First-principles data

N$_6$Ti$_5$Zr (C2/m) by DFT-PBE => mean atomic volume 10.0 Å³ per atom
AsCa$_4$KO$_3$ (P-6m2) by DFT-PBE => mean atomic volume 24.5 Å³ per atom